{"compound": "rhombohedral GdZnPO", "space_group": "R-3m, rhombohedral", "method": "r2SCAN+rVV10", "mean atomic volume [Å3/atom]": 16.6}
{"compound": "AcBO3", "space_group": "Pm-3m", "method": "r2SCAN", "density ρ [g/cm^3]": 9.32, "ΔE vs. competing phases [meV/atom]": 1110, "E_coh per atom [eV/atom]": 5.90}
{"compound": "cubic Sr2CoVO6", "space_group": "Fm-3m, cubic", "method": "r2SCAN+U", "density ρ [g/cm^3]": 5.81}
{"compound": "Y2BiO2", "space_group": "I4/mmm", "method": "r2SCAN", "mean atomic volume [Å3/atom]": 20.2}
{"compound": "tetragonal ThNiCuGe2", "space_group": "P4/nmm, tetragonal", "method": "r2SCAN", "magnetic moment [Bohr magnetons per atom]": 0.00}
{"compound": "TlAsSe2", "space_group": "P21", "method": "r2SCAN with spin-orbit coupling", "VBM spin splitting (r2SCAN) [meV]": 39, "α_R (VBM, r2SCAN) [eV Å]": 0.93, "r2SCAN share of the spin texture along one axis near the VBM [%]": 100, "overall proportion of VBM spin polarization along one axis from r2SCAN [%]": 100, "r2SCAN spin splitting at the conduction band minimum [meV]": 55}
{"compound": "tetragonal Cs2GaF5", "space_group": "P4/mmm, tetragonal", "system": "element: F, temperature: 800, vacancies: 0", "method": "PET-MAD, by classical dynamics", "remark": "an upper limit", "log10 of the F tracer diffusivity (or its upper bound) at 800 K in the defect-free crystal from universal MLIP molecular dynamics [cm²/s]": -8.16, "decimal logarithm of the perfect-crystal fluorine-ion conductivity at 800 K (universal-potential molecular dynamics, estimate or upper limit) [S/cm]": -3.36}
{"compound": "Ge, doped with 10^19.75 cm⁻³ Al, grown at 900 °C with 10^−1.5 bar of hydrogen, annealed at 725 °C", "method": "VASP (PBEsol with hybrid band edges)", "remark": "in holes, at the solubility limit", "common logarithm of the doping limit per cubic centimetre": 20.46}